Computed values

tetragonal rutile SnO2, Nb_Sn-Ga_Sn, charge +1, spin 1/2, about Cs symmetry, nucleus: Nb with 6 O at 1.86 to 2.09 Å, part of the defect, 4.81 Å from the atom with the most spin; r²SCAN on HSE06 geometries; Voronoi spin population of the atom: -0.001 electrons
S-doped InN (P63mc, 6.25% of N sites substituted, 2.0×10²¹ cm⁻³), periodic neutral impurities, r2SCAN lattice of the undoped host, spin-orbit coupling neglected; TASK on r²SCAN geometries (remark: not checked against measurements); penetration of the Fermi level into the conduction band: 2.016 eV
CdMg3Te4 in P-43m, Al_Mg defect, alloy with ordered site occupancies; DD-RSH-CAM (remark: this method missed its lab check); most positive thermodynamically stable charge state: 1 e; lowest stable defect charge state: -1 e
β-Ga2O3 in C2/m, Fe on Ga's site next to Ge on Ga's site, in its lowest form at each charge; r2SCAN (remark: its two charges lie on unlike sites or axes; not checked against measurements); (+/0) defect level above the top of the valence band: 2.74 eV; pressure coefficient of the energy separation from the VBM up to the (+1/0) level: 17 meV/GPa; ∂(E_CBM − ε(+1/0))/∂P: 28 meV/GPa